Calculated properties

compound; case; theory; remark; result
amorphous Al2O3 with 7.2 × 10¹⁴ F atoms/cm²; reaction Mo(PhEt)2 → Mo(PhEt)* + PhEt (Mo(PhEt)2 = bis(ethylbenzene)molybdenum), 10 Pa gas pressure, 2.22 nm² cell; transition-state theory on HSE06-D3(BJ)//r²SCAN+rVV10; "not checked against measurements; a structure isn't fully relaxed; its electronic state is in doubt; one patch of a glass that a learned potential made; the slab has a lower form"; "Arrhenius activation energy of the gaseous product's desorption step, 250 °C 0.57 eV; log10 k_des (k_des in s⁻¹) for the gaseous product at 250 °C 11.7"
amorphous RuO2 film on Ru(0001) bearing 3.8 OH/nm² (model of the native oxide on Ru); "reaction C2H3O2* → CH3* + CO2 at a full inhibitor layer of acetic acid (bound by AcOH + OH* → C2H3O2* + H2O; 3.8 per nm²), 1.57 nm² periodic slab model"; optB88-vdW//r²SCAN+rVV10; "r2SCAN+rVV10 missed its lab check on layers' densities and losses; a higher saddle may lie on the way; a structure isn't fully relaxed; its electronic state is in doubt; one patch of a glass that a learned potential made"; ΔE‡ 1.91 eV